DFT-r2SCAN run on Al4CuAg2Ni (P3m1) finished: E_f = -0.18 eV per atom
r²SCAN+rVV10 run on ordered TiSe0.25Te1.75 (Pm), lattice parameters set to Mo4SeTe7 values finished: avg. NN distance rNN = 2.677 Å, Ti-site bond length averaged over the 6 nearest neighbours = 2.719 Å
r²SCAN+D3(BJ) run on AuC6F5 (Cmcm) (remark: doubtful: two programs disagree under rev-vdW-DF2) finished: lattice constant a = 10.06 Å
DFT-PBEsol run on InPdPt2Mg4 (R-3m) finished: density of states N(E) averaged over approximately EF ± 0.2 eV = 0.274 states/eV per atom, shear modulus (VRH average) = 34.22 GPa, Young's modulus E in the Hill approximation = 92.12 GPa, elastic modulus C11 = 171.1 GPa, elastic modulus C12 = 77.51 GPa, elastic modulus C13 = 54.51 GPa
HSE06+BSE run on C5N4 (R3c) (remark: doubtful: the result may have an error that comes from the set-up or the analysis) finished: excitation energy of the lowest-lying bright excitonic state = 5.401 eV
DFT-PBEsol run on Cu2BaP2 (P4/nmm), biaxially strained by +3% in the (001) plane finished: cell volume per atom = 18.1 Å³/atom
vdW-DF2 run on Ga2Mn2Si (P-3m1), collinear AFM, moments changing sign from one (11-20) plane to the next (remark: doubtful: it includes the strain energy of another functional's geometry) finished: energy difference ΔE with respect to the ferromagnetically initialised state = 136.0 meV per Mn atom
rev-vdW-DF2 run on SrO4 (P2/m) finished: reflectivity at 589 nm = 0.116 %, n at 589 nm = 0.939, extinction coefficient at 589 nm = 0.026, n at 193 nm = 1.790, extinction coefficient at 193 nm = 0.436
MACE-MPA-0 (machine-learned potential) run on Fe4CoSn4 (I4/m) finished: incompressibility = 57 GPa
DFT-r2SCAN run on MgPbSSe (R3m), ordering with R3m symmetry, 50% of pairs unlike finished: cell volume per atom = 23.4 Å³/atom
SCAN+rVV10 run on SnIn2I6 (R3) finished: E_f = -0.73 eV per atom
r²SCAN+D3(BJ) run on C14H8O2 (P21/c), under 1.5 GPa finished: effective mass of electrons = 2.35 m_0